Calculated properties

At the PBEsol level, the zinc iron selenide ZnFe2Se4 in C2/m shows a bulk modulus of 79 GPa.

At the r2SCAN level, HgMnSSe in Cm shows a formation energy of -0.60 eV per atom.

According to PBEsol, the niobium tantalum vanadium nitride Nb3TaVN5 in Cm has a computed band gap of 0.00 eV.

According to r2SCAN, the Ti-Pt-Al compound TiPt4Al3 in P4/mmm (at the lattice parameters of TiRu4Al3) has a mean distance to the nearest neighbour of 2.588 Å and a mean distance from the Pt site to its 8 nearest neighbours of 2.603 Å.

At the r2SCAN level, the Mg-Pt-Zn compound Mg4Pt3Zn in P4/mmm shows a density of 9.851 g/cm³, a mean distance to the nearest neighbour of 2.734 Å, a lattice constant a of 4.237 Å, a lattice constant c of 7.023 Å and a mean distance from the Zn site to its 12 nearest neighbours of 2.857 Å.

At the PBEsol+SOC level, Pb2MnNSb in P4/mmm (at the lattice parameters of Pb2CaNSb) shows a density of states within about 0.2 eV of the Fermi level of 0.430 states/eV per atom, a largest spin moment on one atom of 4.245 μB and a largest orbital moment on one atom, in size of 0.027 μB.

At the vdW-DF-cx level, ordered Zr0.25Hf0.75Si0.75Ge0.25 in Pm shows a density of states within about 0.2 eV of the Fermi level of 0.267 states/eV per atom.

According to PET-OMat-S (machine-learned potential), NiInSn in F-43m has a formation energy of -0.19 eV per atom.

According to SCAN+rVV10, Zr4Te3SeH4I4 in R3m has a mean electron effective mass of 0.71 electron masses.

According to r²SCAN+D3(BJ), C8H20AsLiO4 in C2/c (at 6 GPa) has a lowest optical phonon at the zone centre (negative if imaginary) of 44.84 cm⁻¹.

At the PET-OMat-S (machine-learned potential) level, the zirconium molybdenum silicide ZrMoSi in I4/mmm shows a bulk modulus of 172 GPa.

According to r2SCAN, the lithium scandium osmium oxide LiSc2OsO6 in P2_1/c (biaxially strained by +1.5% in the (001) plane, cell otherwise fixed) has a net magnetic moment of 0.30 μB per atom.

At the rVV10 level, C10H16N4O4 in P2_1/c (at 1 GPa) (remark: without LO-TO splitting) shows a highest zone-center phonon frequency of 3122 cm⁻¹.

According to rVV10, the hafnium tantalum nitride Hf4TaN4 in I4/m has a density of states within about 0.2 eV of the Fermi level of 0.290 states/eV per atom.

According to PET-OMat-S (machine-learned potential), ordered Ba0.5Sr0.5RuO3 in Imm2 ([001] axis strained uniaxially by -0.75%) has a volume of 12.9 Å³ per atom.

According to PBEsol, Cd2La3YO8 in Amm2 (remark: doubtful) has a hole mass (harmonic mean over directions) of 0.755 m_e.

According to PBEsol, MgPbSnTe3 in P3m1 (+1.5% uniaxial strain along [0001]) has a volume of 30.3 Å³ per atom.

At the MACE-MPA-0 (machine-learned potential) level, the Mg-Y-Co compound Mg3Y2Co2 in C2/m shows a volume of 21.0 Å³ per atom.

At the r2SCAN level, the Co-Pt compound CoPt2 in I4/mmm (+1% (001) biaxial strain) shows a net magnetic moment of 0.92 μB per atom.

According to HISS, the calcium cadmium arsenide CaCdAs in C2/m has a mean electron effective mass of 0.30 electron masses.

At the SG4 level, B2AsSb in R3m shows a bulk modulus of 123 GPa.

At the r2SCAN level, the gold lithium antimonide Au2LiSb in P4/mmm shows a density of 11.56 g/cm³, a mean distance to the nearest neighbour of 2.811 Å, a lattice constant a of 3.596 Å, a lattice constant c of 5.806 Å and a mean distance from the Li site to its 8 nearest neighbours of 2.885 Å.

According to HSE06, ordered GaP0.25As0.25Sb0.5 in Amm2 (at 1.5 GPa) has a computed smallest direct gap of 0.801 eV and a median energy of the optical transitions of 4.501 eV.

At the rVV10 level, C10H6B2F4N4 in C2/m (at 6 GPa) (remark: doubtful) shows a hole mass (harmonic mean over directions) of 4.263 m_e.

According to HSE06, GeGa2S4 in C2/m has a computed smallest direct gap of 1.333 eV.

According to HSE06, U2PN2 in I4/mmm has a volume of 15.3 Å³ per atom.

According to PBEsol, the Ru-Co-Ni compound Ru4Co5Ni in P-6m2 has a volume of 11.8 Å³ per atom.

According to rev-vdW-DF2, S in C2/c (at 8 GPa) (remark: doubtful) has a hole mass (harmonic mean over directions) of 0.901 m_e.

At the PBEsol level, Ga3Al2PSb4 in R3m shows a formation energy of -0.12 eV per atom.

According to PBEsol, the manganese bismuth phosphide Mn6Bi2P in P-62m (ferromagnetic configuration) has a net magnetic moment of 1.71 μB per atom.

According to r2SCAN, BeCd5S4Te2 in P3m1 (remark: doubtful: the gap is so narrow that the bands may be inverted) has a hole mass (harmonic mean over directions) of 0.292 m_e.

At the GW (G₀W₀@r²SCAN) level, HfSi5N8 in I-4 shows a computed smallest direct gap of 4.951 eV.